DFT results

DFT-r2SCAN run on one Ca interstitial in carbon-doped oxide (SiCOH) with a methyl-to-Si ratio of 1/3, charge +2, Fermi level at mid-gap, mean over cells' lowest sites (remark: not checked against measurements; the glass is a bond-switching model) finished: dissolution energy relative to bulk Ca = -1.32 eV, solution energy (atomic Ca reference) = -3.43 eV
PBEsol on HSE06 geometries run on quartz (silicon dioxide) (P3221, #154), B dopant on a Si site next to an interstitial Cu atom (B_Si–Cu_i), charge -1, spin 1/2, about C2 symmetry, nucleus: Cu with 2 O at 2.07 Å and 1 Si at 2.34 Å, part of the defect and with the most spin (remark: transition-metal guests' couplings missed their lab check; this charge is never the stable one; the orbital term is left out, and may be large) finished: ⁶³Cu anisotropic hyperfine constant b (A∥ = a + 2b) = 29.9 MHz
DFT-r2SCAN run on silicon-I, interstitial Mn atom (Mn_i), net spin 5 μB at charge +2 and 4 μB at charge +1 (remark: the carrier changes its orbital on the way; such barriers missed their lab check, and real ones can be far lower) finished: Marcus electron-capture barrier, q = +2 = 1.78 eV, classical barrier for hole capture at charge state +1 (configuration-coordinate diagram) = 0.01 eV, Marcus activation energy for hole capture by the defect in charge state +1 = 0.01 eV
ωB97X-D3(BJ) run on gaseous Pt(C2H4)(CO)2⁻, doublet, anion of: dicarbonyl(ethylene)platinum finished: zero point energy (ZPE) = 1.866 eV
r2SCAN-D4//ωB97X-D3(BJ) run on the gas-phase ion-pair formation e⁻ + MeC≡CMe → CH3CC⁻ + CH3⁺ + e⁻, parent molecule: 2-butyne (remark: not checked against measurements) finished: thermodynamic threshold energy at 0 K = 12.67 eV
DFT-r2SCAN run on InAs (F-43m) with 6.25% of the In atoms replaced by Tl (1.1×10²¹ cm⁻³), periodic array of neutral dopants, at the undoped r2SCAN+rVV10 lattice, no spin-orbit coupling (remark: not checked against measurements) finished: impurity potential seen by electrons 1.19 eV from EC at a crystal momentum transfer of 1.03 Å⁻¹ (rms matrix element × V_cell) = 61 eV Å³
transition-state theory on optB88-vdW//r2SCAN+rVV10 run on clean TiN (100) facet, HfCl4 adsorbed on a full inhibitor layer of 3-hexyne (bound by hexyne → C6H9* + ½ H2; 2.8 per nm²), 1.78 nm² cell, gas at 10 Pa (remark: not checked against measurements; its electronic state is in doubt; with estimated vibrations) finished: common logarithm of the fraction of sites occupied by the intact molecule at equilibrium at 250 °C, disregarding reactions = -8.2
r2SCAN+rVV10 run on Mg single atom on pristine 1H-phase WSe2 monolayer, free-standing (remark: not checked against measurements) finished: Eb for penetration through the sheet, from the landing site = 3.72 eV
r2SCAN+rVV10 run on one Ti adatom on unsupported graphene with a divacancy whose 4 edge carbons are replaced in alternation by N and O, where it lands finished: Ti Bader charge = 1.44 e, atomic moment of titanium by Hirshfeld analysis = 1.77 μB, N↑ − N↓ = 2 μB, r_min(Ti–N) = 2.04 Å, r_min(Ti–O) = 2.05 Å
ωB97M-V//ωB97X-D3(BJ) run on dissociation of gas-phase RuO2(OH)⁺ into RuO(OH)⁺ and O (remark: not checked against measurements; unsure, as CCSD(T) disagrees) finished: ΔE_diss(0 K) = 2.61 eV
RPBE run on the Σ3 (771)/(113)[1-10] asymmetric tilt grain boundary in fcc Cu (remark: not checked against measurements) finished: separation energy = 2.33 J/m2
r2SCAN+rVV10 run on (P, N) co-doped rutile TiO2 with 2 P replacing Ti and 2 N replacing O in 8 formula units, lowest arrangement found, stress-free, space group C2 (remark: not checked against measurements; the rutile cell is partly reconstructed) finished: ECoN(P) = 3.9, Δr_max(P) from the ideal site = 0.85 Å, Δr_max(O) from the ideal site = 0.75 Å, Δr_max(N) from the ideal site = 0.48 Å
PBEsol on r2SCAN+rVV10 geometries run on free-standing (100) slab of monoclinic (P21/c) HfO2 with 6 cation layers, with 1 HF taken up on each face per 27 Å² cell (remark: not checked against measurements) finished: γ_surf (mean of both faces, relative to the crystal and free HF at 0 K) = 0.48 J/m2, formation energy relative to monoclinic P21/c bulk and gas-phase HF at 0 K = 135.6 meV per cation, adsorption energy per HF relative to the bare film (negative if favorable) = -2.268 eV
RPBE on rescaled r2SCAN geometries run on molybdenum (Im-3m, #229), unsupported (100) film with a thickness of 0.63 nm, made, 4 atomic layers, with 10.1 H atoms/nm² adsorbed in an ordered layer on the top face, 300 K, current along [001] (remark: not checked against measurements; for the clean film: functionals differ widely on its moments) finished: ballistic conductance ratio G/G_clean (same crystallographic direction) = 0.821
rev-vdW-DF2 run on Al(CH3)3* → Al(CH3)2* + CH3* on Al/Co-terminated CoAl(110) (remark: this method puts whole depositions too far uphill) finished: reaction energy with each species adsorbed separately = -0.59 eV
DFT-HSE06 run on amorphous In-Ga-O (In:Ga = 1:2) containing one interstitial N2 molecule, at a site beside a void where it rests at charge 0 as an N2 molecule, with N bonded to In at 2.55 Å, and N bonded to Ga at 2.12 Å, Fermi level at the conduction band minimum, against N2 gas (remark: a learned potential made the glass; not checked against measurements; without dispersion; one site in one model) finished: defect formation energy, q = 0 = 2.26 eV
scalar-relativistic CCSD(T) run on isolated neutral K–Ta diatomic system, lowest electronic state found, relative to the separate atoms (remark: not checked against measurements; lacks spin-orbit coupling, which matters here) finished: interaction energy at a separation of 1 Å = 144.7 eV, interaction energy at a separation of 1.1 Å = 95.10 eV, interaction energy at a separation of 1.2 Å = 63.80 eV, interaction energy at a separation of 1.3 Å = 43.14 eV, interaction energy at a separation of 1.4 Å = 29.35 eV, interaction energy at a separation of 1.5 Å = 20.00 eV
ωB97M-V//PBE0-D3(BJ) run on gas-phase reaction Al(NEt2)3 → AlH(NEt2)2 + EtN=CHMe (remark: not checked against measurements) finished: reaction enthalpy at 298 K = 148.2 kJ/mol, ΔGr at 298 K and 1 bar = 89 kJ/mol, ΔGr at 500 K and 1 bar = 46 kJ/mol, ΔGr at 700 K and 1 bar = 3 kJ/mol
r2SCAN + a Boltzmann size-effect model run on Li2AuGa (F-43m, #216), (111) top surface, current in that plane and perpendicular to [10-1], single crystal with fully diffuse surfaces (remark: not checked against measurements; its bulk resistivity comes from a calculation that missed its lab check) finished: resistivity of a 5 nm wide square wire at 295 K = 25.5 micro-ohm cm, resistivity of a 10 nm wide square wire at 295 K = 16.8 micro-ohm cm, resistivity of a 20 nm wide square wire at 295 K = 12.5 micro-ohm cm
ωB97M-V//r2SCAN+rVV10 run on MgF2 (110), reaction Mg(acac)* + F* + Sn(acac)2(g) → Mg(acac)2* + SnF(acac)(g) at a top Mg atom (originally bonded to 5 F), 1.58 nm² cell (remark: not checked against measurements; a state may be metastable) finished: reaction energy of the ligand uptake step = -0.06 eV
r2SCAN+rVV10 run on polar o-HfO2 co-doped on the cation sublattice with Y (6.25%) and Nb (6.25%), (001) film at +2% biaxial strain, one quasi-random Hf28Y2Nb2O64 cell, single domain, axis 1 the long one and 3 along the polarization as counted from fluorite (remark: not checked against measurements) finished: clamped-film piezoelectric coefficient d33,f along the film normal = -6.16 pm/V
DFT-r2SCAN run on wurtzite aluminum nitride (P63mc, #186), interstitial H atom next to a N interstitial (H_i–N_i), charge -2 finished: Bader effective charge of an individual N atom at a distance of 4.0 Å from the defect center = -2.39 e
DFT-r2SCAN run on InGaZnO4 in the amorphous state, O atom (bonded to 1 In, 1 Ga and 1 Zn; to 1 In, 1 Ga and 2 Zn without the defect; 3.67 Å from the defect) at an O vacancy (charge +2; the missing O was bonded to 1 In, 1 Ga and 1 Zn; nearest metals In at 2.2 Å, Ga at 2.4 Å, Zn at 2.7 Å, Zn at 2.8 Å and In at 3.2 Å) (remark: such values missed their lab check; a learned potential made the glass) finished: ¹⁷O quadrupole coupling constant (C_Q) = 5.13 MHz, ηQ = 0.37
HSE06 ΔSCF on r2SCAN+rVV10 geometries run on Si3N4 (amorphous, 4.3 NH2 + 4.3 NH per nm²), In atom (bonded to 3 C, and to N of the surface) of intact adsorbed InMe3, coverage 0.86 per nm² (remark: not checked against measurements; one small patch, and a learned potential made the glass; the surface is metastable, as it has a lower form; at best metastable, as a reacted form is lower) finished: ΔBE(In 3d5/2) vs. In bonded to 3 C in InMe3(g) = -2.63 eV
r2SCAN+rVV10 run on adsorbed HCl on bare Rh(111), coverage 1.01 per nm², intact (remark: this method missed its lab check; at best metastable, as a reacted form is lower in r2SCAN+rVV10) finished: adsorption energy E_ads (negative = exothermic) = -0.44 eV
DFT-r2SCAN run on B-for-Si substitution with extra H near the interface of a-SiO2 capping a-InGaZnO4 (model 2), 3.0 Å into the amorphous SiO2 from interface 1 (remark: one site in one model; not checked against measurements) finished: E_bind of H (isolated-atom reference, positive = stable against loss of the atom), same charge 0 with and without the atom = 5.42 eV, E_bind of H (isolated-atom reference, positive = stable against loss of the atom), EF at the amorphous InGaZnO4 VBM = 5.42 eV
PBE0-D3(BJ)//ωB97X-D3(BJ) run on gas-phase ion-pair formation e⁻ + WO2Me2 → W(O)Me2⁺ + O⁻ + e⁻ (remark: not checked against measurements) finished: thermodynamic threshold energy at 0 K = 13.47 eV
r2SCAN+rVV10 run on polar orthorhombic ZrO2 whose cation sites are 6.25% Al and 3.12% Ge, with 1.56% of the O sites vacant to compensate, stress-free, one quasi-random Zr29Al2GeO63 cell, uniform polarization reversal with oxygen crossing the cation planes, through Pbcm (remark: not checked against measurements; the polar phase is strongly distorted) finished: polarization switching barrier = 151.5 meV per formula unit, total energy change on polarization reversal with the dopant configuration frozen = 17.2 meV per formula unit, half of the polarisation reversal 2P_s along the c-axis = 81.8 μC cm⁻²
scalar-relativistic r2SCAN run on system of two uncharged W atoms in free space, lowest electronic state found, relative to the separate atoms (remark: not checked against measurements) finished: interaction energy at a separation of 0.45 Å = 7239.5 eV, interaction energy at a separation of 0.5 Å = 5085.8 eV, interaction energy at a separation of 0.6 Å = 2571.2 eV, interaction energy at a separation of 0.7 Å = 1382.1 eV, interaction energy at a separation of 0.8 Å = 777.8 eV, interaction energy at a separation of 0.9 Å = 448.5 eV
HSE06 on r2SCAN geometries run on Ga-Zn-O in the amorphous phase (Ga:Zn at. ratio 1:2), O atom (bonded to 2 Ga and 1 Zn at 1.84 to 1.95 Å), defect-free, quenched sample 1 (remark: such values missed their lab check; a learned potential made the glass) finished: ¹⁷O quadrupole coupling constant (C_Q) = 5.03 MHz
RPBE//r2SCAN+rVV10 run on bare InN(10-10) surface, neutral Ga atom on In's site, 1.61 nm² cell (remark: r2SCAN+rVV10 missed its lab check) finished: ΔE_seg from layer 6 to the surface layer, negative when the atom prefers the surface layer = -0.24 eV, segregation energy from the 6th to the 2nd atomic layer, negative if favorable = -0.18 eV, segregation energy from the sixth atomic layer to the third atomic layer, negative if favourable = -0.01 eV, segregation energy from the sixth to the fourth atomic layer, negative if favourable = -0.02 eV
r2SCAN-D4//ωB97X-D3(BJ) run on gas-phase reaction HfCpCl3 + HOSiH2OSiH2OH → Hf(OSiH2OSiH2OH)Cl3 + CpH, second reactant: a molecular model of a pair of neighbouring silanols; surface modeled: silica (remark: not checked against measurements; a proton relay through the neighboring OH wasn't searched, and can be far lower; another of the model's groups binds in the highest saddle, which may lie too low) finished: enthalpy of activation at 298 K (singlet pathway, from separated reactants) = -4.3 kJ/mol